Computed values

formula & space group & method & enthalpy of formation [eV per atom] \\
\hline
Ti$_2$Mn$_2$CoRhGe$_2$ & P-4m2 & r2SCAN & -0.4 \\
CaCdMnF$_6$ & P4$_2$nm & r2SCAN+U & -3.2 \\
Mg$_2$Ag$_3$Ga$_4$ & C2/m & r2SCAN & 0.0 \\
MgPd14In & P4/mmm & r2SCAN & -0.2 \\
CsKS$_3$ & Cmc2$_1$ & r2SCAN+rVV10 & -1.0 \\
Ca$_2$NiCu$_3$ & P6$_3$/mmc & r2SCAN & -0.1 \\
Sr2ZnNbO6 & C2/m & r2SCAN & -2.7 \\
Pd$_9$GaSn$_2$ & P4/mmm & r2SCAN & -0.5 \\
Cs$_3$CrBr$_6$ & P2$_1$/c & r2SCAN+U+rVV10 & -1.6 \\
Mg$_8$RhBi$_2$ & C2/m & r2SCAN & -0.2 \\
CaHfZn & P4/nmm & r2SCAN & -0.1 \\
C$_8$H$_{20}$F$_6$N$_4$O$_6$PRh$_2$ & P-1 & r2SCAN+rVV10 & -0.9 \\
Na$_4$Y$_3$BiO$_8$ & R-3m & r2SCAN & -2.6 \\
Na$_4$SrBr$_6$ & Cmcm & r2SCAN+rVV10 & -2.0 \\
Tl$_2$PbTcCl$_8$ & P-1 & r2SCAN+rVV10 & -1.2 \\
Gd$_2$(SO$_4$)$_3$ & R-3c & r2SCAN & -2.3 \\
YFeSi & P-62m & r2SCAN & -0.5 \\
Rb3Cu2Br5Cl2 & I4/mmm & r2SCAN+rVV10 & -1.3 \\
Mg$_2$Ir$_5$B$_2$P & P4/mbm & r2SCAN & -0.5 \\
TlBi$_3$O$_4$Cl$_2$ & Amm2 & r2SCAN+rVV10 & -1.4 \\
Rb3N2F9 & P321 & r2SCAN+rVV10 & -1.5 \\
Ba2Pd4AlSn & P-3m1 & r2SCAN & -0.7 \\
NiGaAl4 & I41/amd & r2SCAN & -0.3 \\
BaPt$_2$Ga & R-3m & r2SCAN & -0.8 \\